| Formula | System | Method | Remark | ⁶⁷Zn quadrupole coupling constant (C_Q) [MHz] |
|---|---|---|---|---|
| amorphous InGaZnO4 (cooled at 3 K/ps) | Zn atom (bonded to 4 O; 3.96 Å from the defect) at an O vacancy (charge +2; the missing O was bonded to 1 In, 1 Ga and 2 Zn; nearest metals Zn at 1.8 Å, Zn at 1.8 Å, Ga at 2.7 Å, In at 3.0 Å and Zn at 3.0 Å) | HSE06 on r2SCAN geometries | such values missed their lab check; a learned potential made the glass; includes a lasting rearrangement of the glass | 22.9 |